Computed values

Task: estimate the RPA@PBEsol result for tulameenite (FePt₂Cu) (remark: doubtful: it includes the strain energy of another functional's geometry).
Answer: enthalpy of formation -0.28 eV atom⁻¹

Q: What does r2SCAN give for orthorhombic SrVNO₂ in Ima2 (constrained to the SrNbNO₂ lattice)?
A: The lowest zone-center optical phonon frequency (negative if imaginary) is -260.2 cm-1.

Task: estimate the PBEsol result for W4MoC4 in I4/m.
Answer: cell volume per atom 10.9 Å³ per atom

Q: What does PBEsol give for rhombohedral lanthanum cobalt nickel oxide (La₂CoNiO₆) in R-3 (+1.2% [11-20]/[1-100] shear strain) (remark: doubtful; without LO-TO splitting)?
A: The top zone-centre optical mode is 568 cm-1.

Task: estimate the HSE06 result for tetragonal intermetallic IrPt₅ in P4/mmm.
Answer: theoretical VBM–CBM gap 0.00 eV

Task: estimate the EAM (force field) result for WPd3 in Fmmm.
Answer: cell volume per atom 15.7 Å³ per atom

Task: estimate the PBEsol result for In3B2NAs4 in R3m (remark: without LO-TO splitting).
Answer: top zone-centre optical mode 610 cm-1

Q: What does HSE06 give for tetragonal intermetallic PtAu₂Al in I-4m2?
A: The enthalpy of formation is -0.42 eV atom⁻¹.